We ran r2SCAN meta-GGA on BaPdP (P213) and found that its total magnetic moment per atom is 0.00 μ_B/atom.
We ran r2SCAN meta-GGA on NaLuO2 (C2/c) and found that its total magnetic moment per atom is 0.00 μ_B/atom.
We ran r²SCAN+rVV10 on Ba2CeAs2H2 (R-3m) and found that its total magnetic moment per atom is 0.00 μ_B/atom.
When B2 TiPt (Pm-3m) is calculated with r²SCAN+rVV10, the total magnetic moment per atom is 0.00 μ_B/atom.